compound & symmetry & expt. & theory & remark & net magnetic moment μ [μ_B/atom] \\
\hline
ZrCo3B2 & P6/mmm & - & r²SCAN & - & 0.00 \\
NdRu2B2 & Fddd & - & GGA-PBE & 4f moments left out & 0.00 \\
K2AgAuI6 & C2/m & - & r2SCAN+rVV10 & - & 0.00 \\
Gd2CuSb4 & P-4m2 & - & r2SCAN+rVV10 & - & 0.00 \\
In2AlI7 & P1 & - & GGA-PBEsol & - & 0.00 \\
Pa2CuGa6 & Fm-3m & - & r²SCAN & - & 0.21 \\
Li2PbGeO4 & I-42m & - & r²SCAN & - & 0.00 \\
lanthanum metaphosphate & C222_1 & - & r²SCAN & - & 0.00 \\
cesium lithium lanthanum bromide & R-3m & - & r2SCAN+rVV10 & - & 0.00 \\
iron(III) hydroxide & Cc & - & r2SCAN+rVV10 & - & 0.00 \\
orthorhombic perovskite sodium nickel fluoride & - & NaNiF3 (phase not stated): saturation moment per atom = 0.0118 μB (in a saturating field, 77 K, weak ferromagnetic moment of canted antiferromagnet) & r²SCAN & - & 0.00 \\
Mn8Al9Si7 & P4mm & - & r²SCAN & the magnetic order is undecided & 0.04 \\
silver permanganate & Cmcm & - & r²SCAN & - & 0.00 \\
CsCo2ClF5 & Cc & - & r²SCAN & - & 0.00 \\
CaCu3O4 & Pm-3n & - & r²SCAN & - & 0.00 \\
LiLa2NiO5 & Cmcm & - & r²SCAN & the magnetic order is undecided & 0.11 \\